Calculated properties

| formula | symmetry | case | functional | average outward movement of the atoms coordinating the defect site [Å] | largest displacement magnitude among host-lattice atoms [Å] |
|---|---|---|---|---|---|
| lithium gallium ditelluride | R3m, no. 160 | neutral tellurium monovacancy (VTe) (next to 1 Ga and 3 Li), cell size N_atoms = 28 | PBEsol | -0.372 | 0.599 |
| SrSnO3 | Imma | neutral Sn vacancy, 30-atom cell | PBEsol | 0.064 | 0.293 |
| PtPd5Si3 | Amm2, no. 38 | neutral palladium monovacancy (VPd) (site 1 of 3), cell size N_atoms = 36 | r2SCAN | -0.057 | 0.220 |
| TiMo3CN3 | P3m1, no. 156 | neutral titanium-on-molybdenum antisite defect (TiMo) (site 3 of 3), cell size N_atoms = 32 | r2SCAN | -0.007 | 0.019 |